Calculated properties

[PBE linear response, mean field] Mn₂BiSb [P6̄m2, #187], transition: Curie: T_C^MFA (linear response) = 733 K
[PBE linear response, mean field] MnNi₃N [Pm3̄m, #221], transition: Curie: T_C^MFA (linear response) = 166 K